compound  symmetry  functional  lightness (L*)  CIELAB a*  CIE 1976 b* coordinate  colour coordinate C* (CIELAB)
CuAu3Al  C2/m  r2SCAN  86  2  15  15
Ca2Al  Pnma  r2SCAN  82  -4  1  4
Y6P5Br  C2/m  r2SCAN  60  -3  -4  5
Ca2Pd5Ge2  P4/mmm  r2SCAN  82  0.00  5  5
HoMg  Pm-3m  r2SCAN  79  2  -1  2
PtAsTe4  C2/m  r²SCAN+rVV10  87  1  1  1
BaRu2Si2  I4/mmm  r2SCAN  69  1  2  3
YZrSn  P4/nmm  r2SCAN  77  -4  3  5
Zr3Co2CuAl3  P-62m  r2SCAN  81  0.00  3  3
FeRh5Al4  P4/mmm  r2SCAN  75  1  -2  2
ZrTi2Co3  P4/mmm  r2SCAN  76  1  -4  4
Ca2Ni3CuSb4  P-4m2  r2SCAN  64  9  -9  13
LiCu3MnS4  P-43m  r2SCAN  50  -5  -12  13
Ti6FeSb2  P-62m  r2SCAN  76  3  1  3
Sc2ZrNiCu2Ga3  Amm2  r2SCAN  79  -2  7  7
CaYCo4Ge4  P4/mmm  r2SCAN  71  2  -3  4
Zr2Ti3Rh  R-3m  r2SCAN  81  2  2  3
LuNiSi2  Cmcm  r2SCAN  75  -3  2  4
BaPt6B2  P6/mmm  r2SCAN  73  0.00  -4  4
Ag3Zn4In  Pmma  r2SCAN  91  0.00  -1  1
NaCu3F6  Cmmm  r²SCAN+U  30  -3  7  8
La8GeAs3Te4  R-3m  r²SCAN+rVV10  60  -6  -5  7
Zr2NiPdCu2Ga2  P-4m2  r2SCAN  72  3  -1  3
Zr4AuInN2  P-6m2  r2SCAN  77  6  2  7
MgAgGa2  C2/c  r2SCAN  90  1  0.00  1
Hf2ZrInB  P4/mmm  r2SCAN  75  3  -10  10
Sc3Pd2Al3  P-62m  r2SCAN  80  0.00  4  4
Ca5Pt2Ag  I4/mcm  r2SCAN  81  -1  14  14
Mg7In  I4/mmm  r2SCAN  95  0.00  0.00  0.00
Sc2CrRu3  P6_3/mmc  r2SCAN  83  2  2  3
LaCu3Si  I4mm  r2SCAN  80  3  8  8
Hf6N5  C2/m  r2SCAN  86  -2  3  4